Calculated properties

VASP (rev-vdW-DF2) predicts that SiO2-STF at T = 380 K and P = 1 bar (100% Cl2) has an isosteric heat of adsorption of 32.4 kJ mol⁻¹ and a barrier to diffusion through the crystal of 2.30 RT.